First-principles data

the gas-phase reaction SiH2(NMe2)2 → SiH(NMe2)2 + H; PBE0-D3(BJ); bond dissociation enthalpy at 298 K 364.9 kJ/mol; reaction entropy at 298 K and 1 bar 124 J/(mol K)
gas-phase reaction SiH3 → SiH2 + H; r2SCAN-D4//PBE0-D3(BJ); bond dissociation enthalpy at 298 K 317.3 kJ/mol
gas-phase reaction AlBr3(thf) → AlBr3 + THF, thf: tetrahydrofuran; ωB97M-V//PBE0-D3(BJ) (remark: this method missed its lab check); bond dissociation enthalpy at 298 K 151.0 kJ/mol; Gibbs energy of reaction at 298 K and 1 bar 101 kJ/mol; Gibbs energy of reaction at 500 K and 1 bar 66 kJ/mol; Gibbs energy of reaction at 700 K and 1 bar 31 kJ/mol
gas-phase reaction Zr(NMe2)4(OH2) → Zr(NMe2)4 + H2O; r2SCAN-D4//PBE0-D3(BJ) (remark: not checked against measurements); bond dissociation enthalpy at 298 K 30.7 kJ/mol
gas-phase reaction Ru(C5Me5)2 → Ru(C5Me5) + C5Me5; PBE0-D3(BJ) (remark: not checked against measurements); bond dissociation enthalpy at 298 K 578.0 kJ/mol; reaction entropy at 298 K and 1 bar 283 J/(mol K)
gas-phase reaction AlCl2(Me-amd) → AlCl(Me-amd) + Cl, Me-amd: N,N'-dimethylacetamidinato; PBE0-D3(BJ) (remark: not checked against measurements; a structure keeps a stray imaginary mode); bond dissociation enthalpy at 298 K 507.5 kJ/mol; reaction entropy at 298 K and 1 bar 135 J/(mol K)
the gas-phase reaction SnCl3(NHtBu) → SnCl3 + NHtBu; ωB97M-V//PBE0-D3(BJ) (remark: not checked against measurements); bond dissociation enthalpy at 298 K 281.9 kJ/mol; Gibbs energy of reaction at 298 K and 1 bar 225 kJ/mol; Gibbs energy of reaction at 500 K and 1 bar 184 kJ/mol; Gibbs energy of reaction at 700 K and 1 bar 143 kJ/mol
gas-phase reaction SiH2(CO) → SiH2 + CO; ωB97M(2)//PBE0-D3(BJ) (remark: not checked against measurements); bond dissociation enthalpy at 298 K 97.1 kJ/mol
the gas-phase reaction Hf(NCO)(OMe)3 → Hf(OMe)3 + NCO; ωB97M-V//PBE0-D3(BJ) (remark: not checked against measurements); bond dissociation enthalpy at 298 K 527.0 kJ/mol; Gibbs energy of reaction at 298 K and 1 bar 467 kJ/mol; Gibbs energy of reaction at 500 K and 1 bar 423 kJ/mol; Gibbs energy of reaction at 700 K and 1 bar 380 kJ/mol
gas-phase reaction Al(NMe2)(OiPr)2 → Al(OiPr)2 + NMe2; CCSD(T)//PBE0-D3(BJ) (remark: not checked against measurements); bond dissociation enthalpy at 298 K 391.9 kJ/mol
the gas-phase reaction Cr(CO)5(PEt3) → Cr(CO)4(PEt3) + CO; r2SCAN-D4//PBE0-D3(BJ) (remark: this method missed its lab check); bond dissociation enthalpy at 298 K 196.8 kJ/mol
gas-phase reaction VCl3(OtBu) → VCl3 + OtBu; r2SCAN-D4//PBE0-D3(BJ) (remark: not checked against measurements); bond dissociation enthalpy at 298 K 351.1 kJ/mol
gas-phase reaction ZnCl(Me-amd) → ZnCl + Me-amd, Me-amd: N,N'-dimethylacetamidinato; ωB97M-V//PBE0-D3(BJ) (remark: not checked against measurements; unsure, as CCSD(T) disagrees); bond dissociation enthalpy at 298 K 358.1 kJ/mol; Gibbs energy of reaction at 298 K and 1 bar 309 kJ/mol; Gibbs energy of reaction at 500 K and 1 bar 274 kJ/mol; Gibbs energy of reaction at 700 K and 1 bar 239 kJ/mol
the gas-phase reaction Bi(iPr)3 → Bi(iPr)2 + iPr; ωB97M(2)//PBE0-D3(BJ) (remark: not checked against measurements); bond dissociation enthalpy at 298 K 193.5 kJ/mol
gas-phase reaction SnH2(NH3) → SnH2 + NH3; PBE0-D3(BJ) (remark: not checked against measurements); bond dissociation enthalpy at 298 K 86.3 kJ/mol; reaction entropy at 298 K and 1 bar 124 J/(mol K)
gas-phase reaction Te(vinyl)2 → Te(vinyl) + vinyl; ωB97M-V//PBE0-D3(BJ) (remark: not checked against measurements); bond dissociation enthalpy at 298 K 252.6 kJ/mol; Gibbs energy of reaction at 298 K and 1 bar 202 kJ/mol; Gibbs energy of reaction at 500 K and 1 bar 167 kJ/mol; Gibbs energy of reaction at 700 K and 1 bar 133 kJ/mol
gas-phase reaction AsF2 → AsF + F; ωB97M(2)//PBE0-D3(BJ); bond dissociation enthalpy at 298 K 445.0 kJ/mol
gas-phase reaction GaMe2(NC4H8) → GaMe2 + NC4H8, NC4H8: pyrrolidino; r2SCAN-D4//PBE0-D3(BJ) (remark: not checked against measurements); bond dissociation enthalpy at 298 K 301.9 kJ/mol
gas-phase reaction GeH3(SiH3) → GeH3 + SiH3; ωB97M-V//PBE0-D3(BJ); bond dissociation enthalpy at 298 K 303.9 kJ/mol; Gibbs energy of reaction at 298 K and 1 bar 258 kJ/mol; Gibbs energy of reaction at 500 K and 1 bar 226 kJ/mol; Gibbs energy of reaction at 700 K and 1 bar 196 kJ/mol
gas-phase reaction Sn(dmae)2 → Sn(dmae) + dmae, dmae: 2-dimethylaminoethoxo; CCSD(T)//PBE0-D3(BJ) (remark: not checked against measurements); bond dissociation enthalpy at 298 K 406.4 kJ/mol
gas-phase reaction As(CF3)Cl2 → AsCl2 + CF3; ωB97M(2)//PBE0-D3(BJ); bond dissociation enthalpy at 298 K 241.6 kJ/mol
gas-phase reaction Si(SiMe3)(OMe)3 → Si(OMe)3 + SiMe3; ωB97M-V//PBE0-D3(BJ); bond dissociation enthalpy at 298 K 350.5 kJ/mol; Gibbs energy of reaction at 298 K and 1 bar 297 kJ/mol; Gibbs energy of reaction at 500 K and 1 bar 259 kJ/mol; Gibbs energy of reaction at 700 K and 1 bar 222 kJ/mol
gas-phase reaction AlEt3(NHMe2) → AlEt3 + HNMe2; CCSD(T)//PBE0-D3(BJ); bond dissociation enthalpy at 298 K 121.7 kJ/mol
gas-phase reaction BCl2(iPr-amd) → BCl2 + iPr-amd, iPr-amd: N,N'-diisopropylacetamidinato; CCSD(T)//PBE0-D3(BJ) (remark: not checked against measurements); bond dissociation enthalpy at 298 K 522.1 kJ/mol